Ba2GaNbO6 in P4/mmm, no. 123, point defect F_O (next to 1 Ga and 1 Nb), 1 of 24 replaced by LC-ωPBE → calculated gap between filled and empty levels 0.000 eV
stannite-type Cu2ZnSiTe4, point defect Ru_Zn, 1 of 5 replaced by r²SCAN+D3(BJ)-ATM → calculated gap between filled and empty levels 0.000 eV
β-NaFeO2-type ZnGeN2, point defect Cu_Zn, 1 of 8 replaced by HSE06 → calculated gap between filled and empty levels 1.994 eV, net spin moment of the cell 1 μB, largest spin moment on one atom 0.692 μB
NbOCl2Br in C2, no. 5, point defect v_Nb×, 30-atom simulation cell by DD-PBE0 → calculated gap between filled and empty levels 2.322 eV, net spin moment of the cell 1 μB, largest spin moment on one atom 0.557 μB
KSbP2O8 in R-3, no. 148, point defect N_O (4-fold site), 1 of 32 replaced by HSE06 → calculated gap between filled and empty levels 2.095 eV, net spin moment of the cell 1 μB, largest spin moment on one atom 0.562 μB
ε-InSe in P-6m2, C substituting for Se (site 1 of 2), 1 in 16 by HSE06 → calculated gap between filled and empty levels 0.623 eV
Ga4Al3N3P4 in Cm, no. 8, point defect S_N (next to 4 Al), 1 of 9 replaced by LDA → calculated gap between filled and empty levels 0.000 eV
Sn4Ge2S3Te3 in Pm, no. 6, point defect Bi_Te (next to 6 Sn), 1 of 6 replaced by HSE06 → calculated gap between filled and empty levels 0.000 eV